First-principles data

Compound  Space group  Functional  Lowest zone-centre optic mode frequency (negative when imaginary) [cm^-1]  Orientationally averaged electronic relative permittivity ε_r,∞  Long-wavelength refractive index n_∞ averaged over polarisation directions
Ag2PbBr4  C2/m  DFT-r2SCAN  17.94  4.411  2.100